| compound | symmetry | system | functional | remark | result |
|---|---|---|---|---|---|
| K4GeO3(NH2)2 | P21/c | - | DFT-HSE06 | - | computed band gap 4.0 eV |
| Mg4VO5 (magnesium vanadium oxide) | I4/mmm | - | r2SCAN+U | - | mass density 3.99 g/cc; energy above the convex hull of competing phases 9 meV atom⁻¹ |
| HfP2Se7 | Fmmm | - | r2SCAN+rVV10 | - | ΔHf -0.3 eV atom⁻¹ |
| intermetallic LaV2Ag | Cmcm | - | DFT-r2SCAN | - | ΔHf -0.1 eV atom⁻¹ |
| intermetallic SmPd2Al2 | P4/nmm | - | DFT-r2SCAN | - | average volume per atom 19 Å³/atom |
| Cs15NaAu16 | Fm-3m | - | DFT-HSE06 | - | computed band gap 0.6 eV |
| Sr3Al2As4 (strontium aluminum arsenide) | C2/c | - | diffusion Monte Carlo on cohesion (with LDA's fixed nodes, against r2SCAN) | - | DMC correction to the cohesive energy -0.08 eV atom⁻¹ |
| PdGeSb2S6 | P-1 | - | r2SCAN+rVV10 | - | ΔHf -0.3 eV atom⁻¹ |
| KLaNiN2 (potassium lanthanum nickel nitride) | Pnma | - | DFT-r2SCAN | - | mass density 4.36 g/cc; energy above the convex hull of competing phases 32 meV atom⁻¹; atomisation energy per atom 4.48 eV atom⁻¹ |
| Rb3Cu4F12 (rubidium copper fluoride) | Im-3m | - | DFT-PBEsol | the magnetic order is undecided | maximum atomic magnetic moment μ_max 0.35 μB; magnetization 0.00 T; absolute spin polarisation at the Fermi level 0.00 %; energy by which FM order is favored over the best competing order -2 meV per magnetic atom |
| Sc2S3 | Fddd | (013) surface | DFT-r2SCAN | - | specific surface energy 0.6 J/m2 |
| RuNbO5 (ruthenium niobium oxide) | P-1 | - | HSE06+D3 | - | ΔHf -1.7 eV atom⁻¹ |